Computed values

Within r2SCAN-D4//PBE0-D3(BJ), the gas-phase reaction [BH2(OiPr)]2 → 2 BH2(OiPr) (remark: not checked against measurements) is found to have a reaction enthalpy for dissociation at 298 K of 51.6 kJ mol⁻¹.

Within B2GP-PLYP-D3(BJ)//ωB97X-D3(BJ), the gas-phase dissociative ionization e⁻ + PH2(NHMe) → PH2⁺ + NHMe + 2 e⁻ (remark: not checked against measurements) is found to have a thermochemical threshold E$_{th}$(0 K) of 12.79 eV.

one F atom replacing one O atom in a-InGaZnO$_{4}$ at a reduced density of 4.75 g/cm³ (O site, original bond lengths 1.82 Å (Ga), 2.06 Å (In), 2.11 Å (In), Fermi energy at the CBM, relative to ½F$_{2}$ and ½O$_{2}$) was studied in HISS (remark: a learned potential made the glass; not checked against measurements; one site in one model), where its energy required to form the defect in charge state +1 equals -0.25 eV.

a freestanding (010)-oriented HfO$_{2}$ thin film 6 cation layers thick, cut from the ferroelectric orthorhombic Pca2_1 phase (c-axis polarization, 3 H$_{2}$O added to each side of the slab, in-plane cell area 26 Å²) was studied in HSE06 on r2SCAN+rVV10 geometries (remark: not checked against measurements; some molecules are loosely bound and turn easily; sensitive to the arrangement of H; the k-mesh can miss a band edge), where its E$_{EA}$ from the bulk CB edge on the high-vacuum-level side of the film equals 1.08 eV and its E$_{vac}$ − E$_{CBM}$(bulk) at the face with the lower vacuum level equals 1.04 eV.

Within PBE0-D3(BJ)//ωB97X-D3(BJ), the gas-phase ligand exchange SiCl(CH3)3 + AlH3 → SiHCl(CH3)2 + AlH2(CH3) (remark: not checked against measurements) is found to have an enthalpy change from reactants to products at 298 K of 7.8 kJ mol⁻¹.

Within PBE0-D3(BJ)//ωB97X-D3(BJ), the gas-phase reaction Si(CH3)2(N(CH3)2)2 + SiH(OSiH3)3 → SiH(CH3)2(N(CH3)2) + Si(OSiH3)3(N(CH3)2) (second reactant: a molecular model of a hydride; surface modeled: silica) (remark: not checked against measurements) is found to have an enthalpy change from reactants to products at 298 K of -7.9 kJ mol⁻¹.

LaHg3 (P63/mmc) (r2SCAN structure) was studied in PBEsol + Boltzmann transport with a constant mean free path (remark: the same calculation in r2SCAN missed its lab check; the mean Hall coefficient's sign depends on the scattering that is assumed), where its ordinary R$_{H}$ (B ∥ a, B → 0, 295 K) equals -0.540 ×10⁻¹⁰ m³/C, its ordinary weak-field Hall coefficient at 295 K with the field along the c axis (negative for electron-like carriers) equals 1.68 ×10⁻¹⁰ m³/C and its orientation-averaged normal Hall coefficient at 295 K (low field, negative for n-type conduction) equals 0.199 ×10⁻¹⁰ m³/C.

The etch step *ZrCl + *O + HCl(g) → *ZrCl-Cl + *O-H (HCl splitting its H-Cl bond; once the site has reacted with 1 HCl) on bare monoclinic ZrO2(-111) (1.33 nm² cell) was studied in rev-vdW-DF2//r2SCAN+rVV10 (remark: not checked against measurements; a barrierless path may exist; a higher saddle may lie on the way; no saddle was found), where its E$_{a}$ from the initial state of the path equals 0.32 eV.